{"compound": "rhombohedral Ca3MoO6", "space_group": "R-3, No. 148", "method": "DFT-r2SCAN", "density [g/cm³]": 3.76, "energy above competing phases [meV/atom]": -1, "cohesive energy [eV/atom]": 5.83}
{"compound": "CIF3", "space_group": "Cmce", "method": "r²SCAN+rVV10", "density [g/cm³]": 3.33, "energy above competing phases [meV/atom]": 191, "cohesive energy [eV/atom]": 3.70}
{"compound": "rhombohedral BiTe3Y", "space_group": "R3m, No. 160", "method": "rev-vdW-DF2", "density [g/cm³]": 6.60, "energy above competing phases [meV/atom]": 22, "experiment": "BiTe3Y (Bi2Te2S type, R-3m): density 6.7 g/cm³ (X-ray density)"}
{"compound": "cubic MgSb31Sc32", "space_group": "Im-3m, No. 229", "method": "DFT-r2SCAN", "density [g/cm³]": 5.73, "energy above competing phases [meV/atom]": 409, "cohesive energy [eV/atom]": 3.96, "states at Fermi level [per eV per atom]": 0.99}
{"compound": "monoclinic InSbSe", "space_group": "Pm, No. 6", "method": "r²SCAN+rVV10", "density [g/cm³]": 5.23, "energy above competing phases [meV/atom]": 29, "cohesive energy [eV/atom]": 3.12}
{"compound": "Mg3CdO4", "space_group": "Pmn21", "method": "DFT-r2SCAN", "density [g/cm³]": 4.06, "energy above competing phases [meV/atom]": 108, "cohesive energy [eV/atom]": 4.64}
{"compound": "monoclinic Ag3Sb2Sr", "space_group": "C2/m, No. 12", "method": "DFT-r2SCAN", "density [g/cm³]": 7.29, "energy above competing phases [meV/atom]": 33, "cohesive energy [eV/atom]": 2.99, "states at Fermi level [per eV per atom]": 0.25}
{"compound": "hexagonal AgLuSn", "space_group": "P-62m, No. 189", "method": "DFT-r2SCAN", "density [g/cm³]": 9.87, "energy above competing phases [meV/atom]": 15, "cohesive energy [eV/atom]": 4.02, "states at Fermi level [per eV per atom]": 0.13}
{"compound": "Y2V2O7", "space_group": "Fd-3m", "method": "DFT-r2SCAN", "density [g/cm³]": 5.21, "energy above competing phases [meV/atom]": 49, "cohesive energy [eV/atom]": 6.65, "states at Fermi level [per eV per atom]": 0.09}
{"compound": "tetragonal Al4Mo2Tb", "space_group": "I4/mmm, No. 139", "method": "DFT-r2SCAN", "density [g/cm³]": 6.32, "energy above competing phases [meV/atom]": 13, "states at Fermi level [per eV per atom]": 0.46}
{"compound": "monoclinic GeO5PbSr", "space_group": "C2/c, No. 15", "method": "DFT-r2SCAN", "density [g/cm³]": 6.46, "energy above competing phases [meV/atom]": -15, "cohesive energy [eV/atom]": 4.79}
{"compound": "Fe3Rh3Sn2", "space_group": "Pmmm", "method": "DFT-r2SCAN", "density [g/cm³]": 9.99, "energy above competing phases [meV/atom]": 138, "cohesive energy [eV/atom]": 4.79, "states at Fermi level [per eV per atom]": 0.62}
{"compound": "orthorhombic HgS2Sc4", "space_group": "Cmcm, No. 63", "method": "DFT-r2SCAN", "density [g/cm³]": 5.22, "energy above competing phases [meV/atom]": 2, "cohesive energy [eV/atom]": 4.62, "states at Fermi level [per eV per atom]": 0.63}
{"compound": "Hf5GaSn3", "space_group": "P63/mcm", "method": "DFT-r2SCAN", "density [g/cm³]": 11.78, "energy above competing phases [meV/atom]": -57, "cohesive energy [eV/atom]": 5.47, "states at Fermi level [per eV per atom]": 0.53}
{"compound": "monoclinic AgBaCa", "space_group": "P2_1/c, No. 14", "method": "DFT-r2SCAN", "density [g/cm³]": 4.14, "energy above competing phases [meV/atom]": 32, "cohesive energy [eV/atom]": 2.51, "states at Fermi level [per eV per atom]": 0.95}
{"compound": "orthorhombic MgO32Sn4Sr23", "space_group": "Cmmm, No. 65", "system": "spin polarisation off", "method": "r²SCANh", "density [g/cm³]": 4.93}
{"compound": "2H-lanthanum dibromide", "method": "r²SCAN+rVV10", "density [g/cm³]": 4.93, "energy above competing phases [meV/atom]": 19, "cohesive energy [eV/atom]": 4.46}
{"compound": "Zr2MoIn", "space_group": "Fm-3m", "method": "DFT-r2SCAN", "density [g/cm³]": 8.03, "energy above competing phases [meV/atom]": 103, "cohesive energy [eV/atom]": 5.04, "states at Fermi level [per eV per atom]": 0.57}
{"compound": "orthorhombic CdS3Zn2", "space_group": "Cmc2_1, No. 36", "method": "DFT-r2SCAN", "density [g/cm³]": 4.41, "energy above competing phases [meV/atom]": 5, "cohesive energy [eV/atom]": 3.05}
{"compound": "tetragonal Al8Fe4Gd", "space_group": "I4/mmm, No. 139", "method": "DFT-r2SCAN", "density [g/cm³]": 5.19, "energy above competing phases [meV/atom]": -28, "cohesive energy [eV/atom]": 4.33, "states at Fermi level [per eV per atom]": 0.46}
{"compound": "Li3Zn3Ge6O16", "space_group": "P21", "method": "DFT-r2SCAN", "density [g/cm³]": 5.33, "energy above competing phases [meV/atom]": 55, "cohesive energy [eV/atom]": 4.63, "states at Fermi level [per eV per atom]": 0.05}
{"compound": "beta-manganese pyrovanadate", "space_group": "C2/m, No. 12", "method": "r²SCAN+U", "density [g/cm³]": 3.84, "energy above competing phases [meV/atom]": -16, "experiment": "density 3.79 g/cm³ (thortveitite type, pycnometry)"}
{"compound": "monoclinic GaLa2O6Sc", "space_group": "P2_1/c, No. 14", "method": "DFT-r2SCAN", "density [g/cm³]": 6.46, "energy above competing phases [meV/atom]": 9, "cohesive energy [eV/atom]": 6.57}
{"compound": "YScSe3", "space_group": "Cmcm", "method": "DFT-r2SCAN", "density [g/cm³]": 5.20, "energy above competing phases [meV/atom]": 23, "cohesive energy [eV/atom]": 5.21}
{"compound": "monoclinic C5FTa2Ti4", "space_group": "C2/m, No. 12", "method": "DFT-r2SCAN", "density [g/cm³]": 8.07, "cohesive energy [eV/atom]": 7.33, "states at Fermi level [per eV per atom]": 0.264}
{"compound": "Rb3Au3I8", "space_group": "C2/c", "method": "r²SCAN+rVV10", "density [g/cm³]": 5.72, "energy above competing phases [meV/atom]": 7, "cohesive energy [eV/atom]": 2.62}
{"compound": "tetragonal Ca12Ga14O33", "space_group": "I-4, No. 82", "method": "DFT-r2SCAN", "density [g/cm³]": 3.59, "energy above competing phases [meV/atom]": 42, "cohesive energy [eV/atom]": 5.25}
{"compound": "monoclinic C3Cr2Hf2", "space_group": "C2/m, No. 12", "method": "DFT-r2SCAN", "density [g/cm³]": 10.00, "energy above competing phases [meV/atom]": 55, "cohesive energy [eV/atom]": 6.67, "states at Fermi level [per eV per atom]": 0.35}
{"compound": "triclinic ordered SiTe0.875S0.125", "space_group": "P-1, No. 2", "method": "r²SCAN+D4", "density [g/cm³]": 4.57, "energy above competing phases [meV/atom]": 374}
{"compound": "triclinic Ge16S48Si15Zr", "space_group": "P1, No. 1", "method": "r²SCAN+rVV10", "density [g/cm³]": 2.84, "energy above competing phases [meV/atom]": 45, "cohesive energy [eV/atom]": 4.20}
{"compound": "cubic Al3S3Se", "space_group": "I-43m, No. 217", "method": "DFT-r2SCAN", "density [g/cm³]": 3.33, "energy above competing phases [meV/atom]": 187, "cohesive energy [eV/atom]": 4.11, "states at Fermi level [per eV per atom]": 0.23}
{"compound": "tetragonal PdRuZr4", "space_group": "I422, No. 97", "method": "DFT-r2SCAN", "density [g/cm³]": 7.85, "energy above competing phases [meV/atom]": 82, "cohesive energy [eV/atom]": 5.93, "states at Fermi level [per eV per atom]": 1.40}